DFT results

Co5Ni2Ga (Amm2), Co_Ni⁰ (site 1 of 2), pure-element reservoirs, 32-atom supercell
functional: SOGGA11
remark: doubtful: it includes the strain energy of another functional's geometry
formation energy: 0.12 eV

GeO (Imm2), sheet, 4 layers
functional: hybrid DFT (HSE06)
theoretical direct gap Eg,dir: 3.398 eV
hole effective mass (harmonic mean over directions): 3.111 mₑ

YRu4As2P10 (P1)
functional: DFT-PBEsol
formation energy from the elements: -0.67 eV/atom

HgZnC4N4Se4 (P1), neutral C vacancy, 28-atom cell
functional: DFT (LDA)
total spin magnetic moment of the cell: 2 μB
highest spin magnetic moment among all atomic sites: 0.404 μB